Simulation summary

Calculations on the reaction CH3CH(CH3)OH* → CH3CH(CH3)O* + H* on Ir(111) precovered with 1.9 (MeCp) per nm² (1.61 nm² cell) with harmonic transition-state theory on RPBE//rev-vdW-DF2 (remark: any barrier to entering the layer is left out; may be too fast, as any rise to the separated fragments isn't counted) yield a log10 of the reaction probability per collision from the gas (300 °C, if the layer doesn't block it) of -14.3. With harmonic transition-state theory on rev-vdW-DF2, we obtain for the reaction O2* → 2 O* on Ru(0001) precovered with 2.9 PF3 per nm² (1.02 nm² cell) (remark: this method missed its lab check on clean surfaces' barriers; any barrier to entering the layer is left out; the saddle is mainly another motion than the bond's breaking) a log10 of the reaction probability per collision from the gas (300 °C, if the layer doesn't block it) of 0.0. With harmonic transition-state theory on r2SCAN+rVV10//rev-vdW-DF2, we obtain for the reaction Ru(CO)₄* → Ru(CO)₃* + CO* on Ru/Si-terminated CsCl-type RuSi(110) precovered with 14.4 Si per nm² (0.97 nm² of surface per periodic cell) (remark: the same calculation in rev-vdW-DF2 missed its lab check on clean surfaces' barriers; may be too fast, as any rise to the separated fragments isn't counted) a log10 of the reaction probability per collision from the gas (300 °C) of 0.0. With harmonic transition-state theory on rev-vdW-DF2, we obtain for the reaction C2H2* → 2 CH* on Si-terminated Mo3Si(110) precovered with 11.8 N per nm² (1.35 nm² cell) (remark: this method missed its lab check on clean surfaces' barriers; the layer has a lower arrangement that the search missed; the surface itself rearranges; the layer rearranges into a lower form than its reference; may include a further rebuilding of the surface; any barrier to entering the layer is left out) a log10 of the reaction probability per collision from the gas (300 °C, if the layer doesn't block it) of 0.0. Calculations on the reaction RhF₆* → RhF₅* + F* on Si-terminated MnP-type RhSi(011) (axes b < a < c) precovered with 12.6 Si per nm² (1.58 nm² of surface per periodic cell) with harmonic transition-state theory on rev-vdW-DF2 (remark: this method missed its lab check on clean surfaces' barriers; the surface itself rearranges; the layer rearranges into a higher form than its reference, and a lower one may exist; the search may have missed a lower arrangement of the layer; no saddle was found on the path; may be too fast, as any rise to the separated fragments isn't counted; further bonds break past the saddle) yield a log10 of the reaction probability per collision from the gas (300 °C) of 0.0. Calculations on the dissociation of adsorbed W(CH₃)₆ into adsorbed W(CH₂)(CH₃)₅ and H on Cl-covered, Si-terminated tetragonal WSi₂(112) (6.4 Cl nm⁻²) (1.24 nm² of surface per periodic cell) with harmonic transition-state theory on RPBE//rev-vdW-DF2 (remark: the layer has a lower arrangement that the search missed; the surface itself rearranges; the layer rearranges into a higher form than its reference, and a lower one may exist; may include a further rebuilding of the surface; only an estimate, as no saddle converged; may be too fast, as any rise to the separated fragments isn't counted) yield a log10 of the reaction probability per collision from the gas (300 °C, if the layer doesn't block it) of -26.9. With harmonic transition-state theory on r2SCAN+rVV10//rev-vdW-DF2, we obtain for the reaction H2* → 2 H* on Al-terminated γ-TiAl(110) precovered with 10.2 CH3 per nm² (1.37 nm² of surface per periodic cell) (remark: the same calculation in rev-vdW-DF2 missed its lab check on clean surfaces' barriers; the layer has a lower arrangement that the search missed; the surface itself rearranges; counts from the reactant's rearranged layer; may include a further rebuilding of the surface; the slab's lower magnetic state isn't used) a log10 of the reaction probability per collision from the gas (300 °C, if the layer doesn't block it) of -11.8. Calculations on the elementary step Rh(acac)(CO)₂(ads) → Rh(CO)₂(ads) + acac(ads) on CO-precovered Rh(211) (7.3 CO/nm²) (1.78 nm² cell, acac: acetylacetonate) with harmonic transition-state theory on RPBE//rev-vdW-DF2 (remark: may be too fast, as any rise to the separated fragments isn't counted) yield a log10 of the reaction probability per collision from the gas (300 °C, if the layer doesn't block it) of -22.3. Calculations on the reaction Ni(CH2CHCH2)(Cp)* → Ni(CH2CHCH2)* + (Cp)* on Ni/Si-terminated NiSi(111) precovered with 7.8 Ni per nm² (1.16 nm² of surface per periodic cell) with harmonic transition-state theory on optB88-vdW//rev-vdW-DF2 (remark: the same calculation in rev-vdW-DF2 missed its lab check on clean surfaces' barriers; only an estimate, as no saddle converged; may be too fast, as any rise to the separated fragments isn't counted) yield a log10 of the reaction probability per collision from the gas (300 °C) of 0.0. Calculations on MoOCl₄* → MoOCl₃* + Cl* over Si-terminated tetragonal MoSi₂(112) in the presence of 6.5 CH₃ per nm² (1.24 nm² of surface per periodic cell) with harmonic transition-state theory on RPBE//rev-vdW-DF2 (remark: the layer has a lower arrangement that the search missed; the barrier may be too high, as the path starts above the reactants' lowest state; the surface itself rearranges; the layer rearranges into a higher form than its reference, and a lower one may exist; may include a further rebuilding of the surface; any barrier to entering the layer is left out; may be too fast, as any rise to the separated fragments isn't counted) yield a log10 of the reaction probability per collision from the gas (300 °C, if the layer doesn't block it) of -27.3. With harmonic transition-state theory on RPBE//rev-vdW-DF2, we obtain for the reaction Al(CH3)2Cl* → Al(CH3)Cl* + CH3* on Al/Co-terminated CoAl(110) precovered with 14.3 Al per nm² (0.91 nm² cell) (remark: may be too fast, as any rise to the separated fragments isn't counted) a log10 of the reaction probability per collision from the gas (300 °C) of 0.0. With harmonic transition-state theory on optB88-vdW//rev-vdW-DF2, we obtain for the reaction MoH2Cp2* → MoH2(cyclo[CCHCHCHCH])(Cp)* + H* on Mo(110) precovered with 11.4 O per nm² (1.75 nm² of surface per periodic cell) (remark: the same calculation in rev-vdW-DF2 missed its lab check on clean surfaces' barriers; the layer has a lower arrangement that the search missed; the barrier may be far too high, as the path may not begin at the reactant's lowest pose; may be too fast, as any rise to the separated fragments isn't counted) a log10 of the reaction probability per collision from the gas (300 °C, if the layer doesn't block it) of 0.0. Calculations on the reaction Ti(CH3)2Cp2* → Ti(cyclo[CCHCHCHCH])(CH3)2(Cp)* + H* on Si-terminated C54-TiSi2(111) precovered with 8.8 Si per nm² (1.82 nm² of surface per periodic cell) with harmonic transition-state theory on rev-vdW-DF2 (remark: this method missed its lab check on clean surfaces' barriers; the search may have missed a lower arrangement of the layer; may be too fast, as any rise to the separated fragments isn't counted) yield a log10 of the reaction probability per collision from the gas (300 °C) of -6.0. With harmonic transition-state theory on r2SCAN+rVV10//rev-vdW-DF2, we obtain for the reaction SiH3N(CH3)2* → SiH2N(CH3)2* + H* on Si-terminated IrSi(011) (axes b < a < c) precovered with 3.8 N(CH3)2 per nm² (1.57 nm² of surface per periodic cell) (remark: the same calculation in rev-vdW-DF2 missed its lab check on clean surfaces' barriers; the layer rearranges into a higher form than its reference, and a lower one may exist; any barrier to entering the layer is left out; may be too fast, as any rise to the separated fragments isn't counted) a log10 of the reaction probability per collision from the gas (300 °C, if the layer doesn't block it) of -2.8. With harmonic transition-state theory on RPBE//rev-vdW-DF2, we obtain for the reaction Si3H8* → SiH3SiH2SiH2* + H* on Co/Si-terminated CoSi(100) precovered with 1.9 (Cp) per nm² (1.56 nm² cell) a log10 of the reaction probability per collision from the gas (300 °C, if the layer doesn't block it) of 0.0. Calculations on the reaction Pt(CH2CHCH2)2* → Pt(CH2CHCH2)* + CH2CHCH2* on Si-terminated PtSi(011) (axes b < a < c) precovered with 5.7 Cl per nm² (1.58 nm² of surface per periodic cell) with harmonic transition-state theory on RPBE//rev-vdW-DF2 (remark: the saddle is mainly another motion than the bond's breaking; may be too fast, as any rise to the separated fragments isn't counted) yield a log10 of the reaction probability per collision from the gas (300 °C, if the layer doesn't block it) of -26.7. With harmonic transition-state theory on rev-vdW-DF2, we obtain for the reaction Co(CO)3(NO)* → Co(CO)3* + NO* on Si-terminated CoSi2(111) precovered with 8.1 H per nm² (1.12 nm² cell) (remark: this method missed its lab check on clean surfaces' barriers; counts from the reactant's rearranged layer; the top may be too high, as its layer is in a higher form than the reactant's; any barrier to entering the layer is left out; DFT didn't follow the whole path; may be too fast, as any rise to the separated fragments isn't counted) a log10 of the reaction probability per collision from the gas (300 °C, if the layer doesn't block it) of -4.9. Calculations on the elementary step SiH₃OCH(CH₃)₂* → SiH₂OCH(CH₃)₂* + H* at the Si/Ti-terminated (0001) surface of Ti₅Si₃ with harmonic transition-state theory on optB88-vdW//rev-vdW-DF2 (remark: the same calculation in rev-vdW-DF2 missed its lab check on barriers; the saddle has no imaginary mode on a rigid slab; the program warned about an electronic state; the barrier may be too low, as DFT didn't follow the whole path; it probably has a faster way to split; the saddle is mainly another motion than the bond's breaking) yield a log10 of the reaction probability per collision from the gas (300 °C) of 0.0. With harmonic transition-state theory on rev-vdW-DF2, we obtain for the reaction AlCl* → Al* + Cl* on Al/Rh-terminated RhAl(110) precovered with 5.9 Cl per nm² (1.01 nm² of surface per periodic cell) (remark: this method missed its lab check on clean surfaces' barriers; any barrier to entering the layer is left out; only an estimate, as no saddle converged) a log10 of the reaction probability per collision from the gas (300 °C, if the layer doesn't block it) of 0.0. Calculations on the reaction Ru(acac)2(CO)2* → Ru(acac)2(CO)* + CO* on Al-terminated RuAl(100) precovered with 2.5 CH3 per nm² (1.61 nm² cell, acac: acetylacetonate) with harmonic transition-state theory on optB88-vdW//rev-vdW-DF2 (remark: the same calculation in rev-vdW-DF2 missed its lab check on clean surfaces' barriers; any barrier to entering the layer is left out; may be too fast, as any rise to the separated fragments isn't counted) yield a log10 of the reaction probability per collision from the gas (300 °C, if the layer doesn't block it) of 0.0. With harmonic transition-state theory on optB88-vdW//rev-vdW-DF2, we obtain for the reaction Al(CH3)2(Cp)* → Al(CH3)(Cp)* + CH3* on Al-terminated NiAl(100) (remark: the same calculation in rev-vdW-DF2 missed its lab check on barriers) a log10 of the reaction probability per collision from the gas (300 °C) of 0.0. Calculations on the reaction Al(CH3)2Cl* → Al(CH3)Cl* + CH3* on Al/Sc-terminated Al3Sc(111) precovered with 10.3 Sc per nm² (1.16 nm² cell) with harmonic transition-state theory on RPBE//rev-vdW-DF2 (remark: the barrier may be too high, as the path starts above the reactants' lowest state; may be too fast, as any rise to the separated fragments isn't counted) yield a log10 of the reaction probability per collision from the gas (300 °C) of 0.0. Calculations on AlI₃* dissociation to AlI₂* and I* on the Al/Ir-terminated IrAl(110) surface at a preadsorbed PF₃ coverage of 2.9 nm⁻² (1.02 nm² of surface per periodic cell) with harmonic transition-state theory on rev-vdW-DF2 (remark: this method missed its lab check on clean surfaces' barriers; the saddle has no imaginary mode on a rigid slab; the layer rearranges into a higher form than its reference, and a lower one may exist; may be too fast, as any rise to the separated fragments isn't counted) yield a log10 of the reaction probability per collision from the gas (300 °C, if the layer doesn't block it) of 0.0. With harmonic transition-state theory on optB88-vdW//rev-vdW-DF2, we obtain for the reaction NiCp(NO)* → Ni(cyclo[CCHCHCHCH])(NO)* + H* on Ni-terminated δ-Ni2Si(100) (axes b < a < c) precovered with 2.9 N(CH3)2 per nm² (1.05 nm² of surface per periodic cell) (remark: the same calculation in rev-vdW-DF2 missed its lab check on clean surfaces' barriers; the surface itself rearranges; may be too fast, as any rise to the separated fragments isn't counted) a log10 of the reaction probability per collision from the gas (300 °C, if the layer doesn't block it) of 0.0.